We ran r2SCAN on Ge2InSbTe5 in P3m1 and found that its DOS within ~0.4 eV of E$_F$ is 0.271 states/eV per atom.
We ran BLYP on a boron dopant on a carbon site (site 4 of 4) in VSi$_3$C$_4$ in P3m1, #156 (substitution level 1/16) and found that its DOS within ~0.4 eV of E$_F$ is 0.288 states/eV per atom, its electron spin polarization in an energy window around E$_F$ is 19.13 %, its net μ$_{spin}$ per cell is 2.286 μ_B and its largest atomic spin magnetic moment is 0.604 μ_B.
We ran PBE on SrIn2Ag in P4/mmm and found that its DOS within ~0.4 eV of E$_F$ is 0.376 states/eV per atom.
We ran PBEsol on a neutral silicon vacancy defect (site 2 of 2) in tantalum titanium silicide (TaTi$_3$Si$_4$) in Pmmm, #47 (32-atom supercell) and found that its DOS within ~0.4 eV of E$_F$ is 0.650 states/eV per atom.
When a bromine dopant on a sulfur site (site 3 of 3) in TaMoS$_3$Te in P3m1, #156 (substitution level 1/12) is calculated with PBE+D3(BJ), the DOS within ~0.4 eV of E$_F$ is 0.294 states/eV per atom.
When strontium copper oxide (SrCu$_2$O$_3$) in Cmmm, #65 is calculated with rSCAN, the DOS within ~0.4 eV of E$_F$ is 0.291 states/eV per atom.
We ran r2SCAN on Li4Mg2Ag8ZnCd in P2/m and found that its DOS within ~0.4 eV of E$_F$ is 0.295 states/eV per atom.
We ran GFN1-xTB (tight binding) on titanium monoxide in Pm-3m, #221 and found that its DOS within ~0.4 eV of E$_F$ is 1.513 states/eV per atom.
We ran PBE on SnGe7Si2 in Cm and found that its DOS within ~0.4 eV of E$_F$ is 0.060 states/eV per atom.
We ran PBEsol on a neutral Ta-on-Li antisite in LiInTa2N4 in I-4m2 (32-atom cell) and found that its DOS within ~0.4 eV of E$_F$ is 0.232 states/eV per atom.
We ran PBEsol on neutral antisite titanium on the zirconium sublattice in intermetallic ZrTi$_2$ in P6/mmm, #191 (36-atom supercell) and found that its DOS within ~0.4 eV of E$_F$ is 1.153 states/eV per atom.
When zirconium molybdenum telluride (ZrMoTe$_4$) in P2$_1$/m, #11 is calculated with LDA, the DOS within ~0.4 eV of E$_F$ is 0.437 states/eV per atom.
When Co2AlSi2 in P-3m1 is calculated with PBE, the DOS within ~0.4 eV of E$_F$ is 0.335 states/eV per atom.
We ran LDA on a neutral interstitial nitrogen atom in rock-salt yttrium monosulfide (32-atom supercell) and found that its DOS within ~0.4 eV of E$_F$ is 0.419 states/eV per atom.
When a phosphorus dopant on a sulfur site in NbWS$_2$Te$_2$ in P-6m2, #187 (12.5% P doping) is calculated with rev-vdW-DF2, the DOS within ~0.4 eV of E$_F$ is 0.559 states/eV per atom.
We ran PBE on Ti5Ge3 in P63/mcm and found that its DOS within ~0.4 eV of E$_F$ is 0.733 states/eV per atom.
We ran PBEsol on a neutral oxygen vacancy defect (site 3 of 3) in niobium titanium oxide (NbTi$_3$O$_8$) in Cmmm, #65 (24-atom supercell) (remark: doubtful: the average over energy may be far from the value at the Fermi level itself, and can even change the other way) and found that its DOS within ~0.4 eV of E$_F$ is 0.502 states/eV per atom.
We ran optB88-vdW on TaWS3Te in P3m1 and found that its DOS within ~0.4 eV of E$_F$ is 0.379 states/eV per atom.
When a lanthanum dopant on a strontium site (site 2 of 3) in Sr$_3$ZrTiRuO$_9$ in P3m1, #156 (11.1% La doping) is calculated with PBEsol, the DOS within ~0.4 eV of E$_F$ is 0.218 states/eV per atom, the electron spin polarization in an energy window around E$_F$ is -60.15 %, the net μ$_{spin}$ per cell is 5 μ_B and the largest atomic spin magnetic moment is 0.894 μ_B.
When a niobium dopant on a tantalum site (3-fold site) in tantalum vanadium hydride (TaVH) in Cm, #8 (25% Nb doping) is calculated with WC, the DOS within ~0.4 eV of E$_F$ is 0.619 states/eV per atom.
When an arsenic dopant on a sulfur site (site 3 of 4) in niobium tungsten sulfide (NbW$_3$S$_8$) in Pmm2, #25 (substitution level 1/16) is calculated with LDA (remark: doubtful), the DOS within ~0.4 eV of E$_F$ is 0.343 states/eV per atom.
We ran LDA on a chlorine dopant on a sulfur site (site 3 of 3) in a sheet of Hf$_3$TaS$_3$Se$_5$ (11.1% Cl doping) (remark: doubtful: the cells may differ in a second way, such as a distortion that only some of them made, so their differences needn't come from the stated change) and found that its DOS within ~0.4 eV of E$_F$ is 0.263 states/eV per atom.
When tantalum niobium tungsten phosphide (TaNbWP$_3$) in P3m1, #156 is calculated with PBEsol, the DOS within ~0.4 eV of E$_F$ is 0.341 states/eV per atom.
When ordered Ti$_3$Al$_{0.25}$In$_{0.75}$N in Im-3m, #229 is calculated with optB88-vdW, the DOS within ~0.4 eV of E$_F$ is 1.034 states/eV per atom.